Formula & Space group & Theory & Result \\
\hline
TiRuAl & Cmcm & DFT (r2SCAN) & average volume per atom 15 Å³ per atom \\
Bi₃Te₄O₁₀Cl₅ & C2/m & hybrid DFT (HSE06) & calculated smallest valence-to-conduction band separation at the same k-point 3.66 eV; calculated band gap with SOC 3.31 eV; calculated lowest direct energy gap with spin–orbit effects 3.46 eV \\
FrInBi₂ & C2/c & r2SCAN+rVV10 & bare plasma frequency ωpl 0.59 eV; root-mean-square Fermi velocity 3.29 ×10⁵ m/s; ρ·λ 539 ×10⁻¹⁶ Ω m²; lowest plasma frequency ωp 0.41 eV; max. plasma freq. 0.73 eV; resistivity × MFP along the best axis 354 ×10⁻¹⁶ Ω m² \\
La₂Mg₆In₃ & P6̄2m & DFT (r2SCAN) & ⟨V_Bader⟩(La) 27.9 Å3; ⟨V_Bader⟩(Mg) 12.7 Å3; ⟨V_Bader⟩(In) 52.6 Å3 \\